First-principles data

Compound & System & Theory & Remark & Result \\
\hline
coherently strained Si$_{0.5}$Ge$_{0.5}$ on (001) silicon & Si vacancy (charge -2; 0.7 Å into the Si0.5Ge0.5 from the interface; nearest its centre are Si at 1.7 Å, Ge at 2.0 Å and Si at 2.0 Å) in a stack & PBEsol on HSE06 geometries & atoms' shifts narrowly missed their lab check; one small model of the interface & initial-state Si 2p BE with the defect minus that without it, for one atom 3.6 Å from the defect center -0.38 eV; initial-state Ge 2p BE with the defect minus that without it, for one atom 3.7 Å from the defect center -0.44 eV; defect-induced Si 2p core-level binding energy shift (initial-state approximation, mean of 2 atoms at 3.8 Å from the defect centre, lower-valued of 2 groups there) -0.55 eV; average initial-state Si 2p BE shift due to the defect for the 3 atoms in the higher-valued of 2 groups 3.8 Å from its center -0.46 eV; initial-state Ge 2p BE with the defect minus that without it, for one atom 3.8 Å from the defect center -0.56 eV; mean initial-state Si 2p core-electron binding energy shift (ΔCEBE) induced by the defect on 2 atoms lying 3.9 Å from its centre -0.58 eV \\
Si$_{3}$N$_{4}$/Al$_{0.25}$Ga$_{0.75}$N system (polar Al$_{0.25}$Ga$_{0.75}$N orientations) & N vacancy (charge +3; 1.2 Å into the amorphous Si3N4 from the interface at the metal face (0001) of Al0.25Ga0.75N; nearest its centre are Si at 2.1 Å, Ga at 2.3 Å and N at 2.5 Å) in a stack & PBEsol on HSE06 geometries & atoms' shifts narrowly missed their lab check; one small model of the interface & defect-induced ΔE$_{B}$(Si 2p) (initial state, one atom 3.3 Å from the defect center, higher of 2 distinct values there) 1.45 eV; initial-state N 1s BE with the defect minus that without it, for one atom 3.5 Å from the defect center 0.81 eV; initial-state Ga 2p BE with the defect minus that without it, for one atom 3.6 Å from the defect center 1.16 eV \\
SiO$_{2}$-capped Si$_{0.75}$Ge$_{0.25}$(110) pseudomorphically strained to silicon & Si dangling bond (backed by three Si, a centre of the Pb family) (charge 0; spin moment 1 μB; 1.0 Å into the Si0.75Ge0.25 from the interface; nearest its centre are Si at 0.0 Å, Si at 2.3 Å and Si at 2.3 Å) in a stack & PBEsol on HSE06 geometries & atoms' shifts narrowly missed their lab check; one small model of the interface & initial-state Si 2p BE with the defect minus that without it, for one atom 0.0 Å from the defect center 0.11 eV; mean initial-state Si 2p core-electron binding energy shift (ΔCEBE) induced by the defect on 3 atoms lying 2.3 Å from its centre 0.02 eV; mean initial-state O 1s core-electron binding energy shift (ΔCEBE) induced by the defect on 2 atoms lying 3.3 Å from its centre 0.00 eV; mean initial-state Si 2p core-electron binding energy shift (ΔCEBE) induced by the defect on 2 atoms lying 3.7 Å from its centre 0.03 eV; mean initial-state Si 2p core-electron binding energy shift (ΔCEBE) induced by the defect on 3 atoms lying 3.8 Å from its centre 0.00 eV; mean initial-state Si 2p core-electron binding energy shift (ΔCEBE) induced by the defect on 2 atoms lying 3.9 Å from its centre -0.01 eV \\
SiO$_{2}$/GaN system (polar GaN orientations) & O vacancy (charge 0; 4.1 Å into the amorphous SiO2 from the interface at the N face (000-1) of GaN; nearest its centre are Si at 1.2 Å, Si at 1.5 Å and O at 2.1 Å) in a stack & PBEsol on HSE06 geometries & atoms' shifts narrowly missed their lab check; one small model of the interface & initial-state Si 2p BE with the defect minus that without it, for one atom 1.2 Å from the defect center -0.26 eV; initial-state Si 2p BE with the defect minus that without it, for one atom 1.5 Å from the defect center -0.29 eV; initial-state O 1s BE with the defect minus that without it, for one atom 2.1 Å from the defect center 0.09 eV; initial-state O 1s BE with the defect minus that without it, for one atom 2.2 Å from the defect center 0.00 eV; initial-state O 1s BE with the defect minus that without it, for one atom 2.5 Å from the defect center 0.04 eV; defect-induced O 1s core-level binding energy shift (initial-state approximation, mean of 2 atoms at 2.6 Å from the defect centre, lower-valued of 2 groups there) -0.03 eV \\